When AsIn2Y5 [Cmcm, orthorhombic] is calculated with r2SCAN meta-GGA, the root-mean-square Fermi velocity is 1.83 10⁵ m/s.